DFT results

compound  symmetry  system  method  remark  energy of substitution [eV]
tetragonal ordered Sn0.5Ge0.0625Si0.4375  P-4, #81  substitutional In on the Sn site (site 2 of 4), 1 of 16 replaced  optB88-vdW  doubtful: it includes the strain energy of another functional's geometry  0.19
trigonal ordered Mg0.5Cd0.5S  P3m1, #156  substitutional Mn on the Cd site (site 2 of 3), 1 of 9 replaced  r2SCAN+rVV10  -  -0.66
orthorhombic CsLiHgSe2  Cmme, #67  substitutional Cu on the Hg site, 1 of 6 replaced  PET-OMat-S (machine-learned potential)  -  0.61
rhombohedral CsYIn2Cl6  R3, #146  substitutional Tl on the In site (site 2 of 2), 1 of 6 replaced  r2SCAN  doubtful: it includes the strain energy of another functional's geometry  -0.55
trigonal Rh3Ge2  P-3m1, #164  substitutional Si on the Ge site, 1 of 12 replaced  r2SCAN  -  -0.80
triclinic Ag2VAsO6  P-1, #2  substitutional P on the As site, 1 of 4 replaced  r2SCAN  -  -3.89
monoclinic Pb4SnSe2Te3  C2/m, #12  substitutional As on the Te site (site 2 of 2), 1 of 9 replaced  r2SCAN  doubtful: the cells may differ in a second way, such as a distortion that only some of them made, so their differences needn't come from the stated change  1.20
trigonal Ca9Sn3O2  P-3m1, #164  substitutional Sr on the Ca site (14-fold site), 1 of 18 replaced  HSE06  -  0.25
tetragonal SrCrNiP2  I-4m2, #119  substitutional Ti on the Cr site, 1 of 5 replaced  PET-OMat-S (machine-learned potential)  -  -0.83
triclinic NbS3  -  substitutional Na on the Nb site (site 1 of 2), 1 of 8 replaced  r2SCAN+rVV10  -  2.20
CsKMgPb  Pm  Sb substituting for Pb, 1 in 12  r2SCAN+SOC  doubtful: it includes the strain energy of another functional's geometry  -0.72
orthorhombic InGa5P3As3  Pmm2, #25  substitutional Sn on the As site (site 1 of 2), 1 of 6 replaced  r2SCAN  -  1.85